{"compound": "rhombohedral CuSiSbS", "space_group": "R3m", "method": "DFT (PBEsol)", "volume per atom [Å³ per atom]": 21.3}
{"compound": "orthorhombic VWO5", "space_group": "Amm2", "method": "MACE-MPA-0 (machine-learned potential)", "volume per atom [Å³ per atom]": 13.4}
{"compound": "Mg3ZnSe2Te2", "space_group": "C2", "method": "r2SCAN meta-GGA", "volume per atom [Å³ per atom]": 28.7}
{"compound": "monoclinic Ca3Ga2Sb4", "space_group": "C2/c", "method": "DFT (PBEsol)", "volume per atom [Å³ per atom]": 28.7}